Simulation summary

r²SCAN gives Ba2NiPtN in P4/mmm an interband ε2 (3 eV) of 12 and an interband ε2 (5 eV) of 4.6.
r²SCAN predicts that LiCu2Sn in P63/mmc has an interband ε2 (3 eV) of 21 and an interband ε2 (5 eV) of 6.2.
r²SCAN+rVV10 gives LaAs₂ in Cmce an interband ε2 (0.5 eV) of 31, an interband ε2 (0.75 eV) of 23, an interband ε2 (1 eV) of 13, an interband ε2 (1.25 eV) of 8.2, an interband ε2 (1.5 eV) of 6.8 and an interband ε2 (2 eV) of 8.7.
r²SCAN gives NiCu15 in P-6m2 an interband ε2 (0.5 eV) of 59, an interband ε2 (0.75 eV) of 22, an interband ε2 (1 eV) of 18, an interband ε2 (1.25 eV) of 13, an interband ε2 (1.5 eV) of 11 and an interband ε2 (2 eV) of 13.